Simulation summary

Task: estimate the PBEsol result for a (100)-oriented surface of RuIrCu (space group P4/nmm) (film thickness 10.7 Å).
Answer: work function Φ 4.69 eV

Task: estimate the PBEsol result for a (10-10)-oriented surface of CaZnGe (space group P-62m) (film thickness 17.9 Å).
Answer: work function Φ 2.87 eV

Q: What does HSE06 give for a (010)-oriented surface of Zr3CoBi (space group P2_1/m) (film thickness 7.9 Å)?
A: The work function Φ is 3.59 eV.

Task: estimate the WC result for a (001)-oriented surface of LaAgCu (space group C2/m) (film thickness 11.5 Å).
Answer: work function Φ 3.32 eV

Q: What does PBEsol give for a thin film exposing the (110) face of YPdNiIn (≈9 Å thick, In → Pb substitution at the outermost In sites)?
A: The work function Φ is 3.44 eV.

Task: estimate the PBEsol result for the (001) surface of TiNiP (space group Pnma) (10.3 Å film).
Answer: work function Φ 3.79 eV

Task: estimate the PBEsol result for a Sb_Se center (site 1 of 5) in a sheet of Hf3TiS3Se5 (sublattice concentration 1/15) (remark: doubtful).
Answer: work function Φ 5.35 eV

Task: estimate the r2SCAN result for a (100)-oriented surface of PtAl3 (space group Pnma) (film thickness 3.4 Å) (remark: doubtful).
Answer: work function Φ 4.64 eV

Q: What does PBEsol give for a (110)-oriented surface of Ti4MoCo3 (space group P4/mmm) (film thickness 6.4 Å)?
A: The work function Φ is 4.35 eV.

Task: estimate the LDA result for a (001)-oriented surface of CaLa2Zn (space group Immm) (film thickness 6.1 Å).
Answer: work function Φ 2.79 eV

Q: What does r²SCAN+rVV10 give for a (111)-oriented surface of VCr (space group Fd-3m) (film thickness 10.0 Å)?
A: The work function Φ is 4.19 eV.

Q: What does PBEsol give for a (100)-oriented surface of Ti5In2Bi (space group I4/mmm) (film thickness 8.4 Å)?
A: The work function Φ is 4.08 eV.